Calculated properties

r2SCAN+rVV10 gives polar orthorhombic HfO2 (space group 29) with a cation-site Ce fraction of 12.5% ((111) film at -2% biaxial strain, one quasi-random Hf28Ce4O64 cell, single domain, axis 1 the long one and 3 along the polarization as counted from fluorite) (remark: not checked against measurements) an e33 of -1.89 C/m2, an e31 of -1.15 C/m2, an e32 of -1.44 C/m2, an e15 of -0.07 C/m2 and an e24 of 0.73 C/m2.

r2SCAN+rVV10 predicts that Y-substituted wurtzite Al0.75Sc0.25N (8.33% cation-site substitution) ((0001) film at -2% biaxial strain, one quasi-random Al32Sc12Y4N48 cell, single domain) (remark: not checked against measurements) has an e33 of 1.86 C/m2, an e31 of -0.78 C/m2, an e15 of -0.47 C/m2 and a piezoelectric modulus e31,f of a laterally clamped film of -1.72 C/m2.

GGA-PBEsol predicts that polar orthorhombic HfO2 (space group 29) with cation-site Sc at 6.25% and compensating O vacancies on 1.56% of the O sublattice ((001) film at -1% biaxial strain, one quasi-random Hf30Sc2O63 cell, single domain, axis 1 the long one and 3 along the polarization as counted from fluorite) (remark: not checked against measurements) has an e33 of -0.91 C/m2, an e31 of -0.98 C/m2, an e32 of -1.29 C/m2, an e15 of -0.09 C/m2 and an e24 of 0.72 C/m2.

r²SCAN gives polar orthorhombic (Pca21) HfO2 with N on 3.12% of the anion sites and compensating vacancies on 1.56% of the O sites ((111) film at +2% biaxial strain, Hf32O61N2 cell, single domain, axis 1 the long one and 3 along the polarization as counted from fluorite) (remark: not checked against measurements) an e33 of -1.26 C/m2, an e31 of -2.86 C/m2, an e32 of -1.66 C/m2, an e15 of -0.53 C/m2 and an e24 of 0.54 C/m2.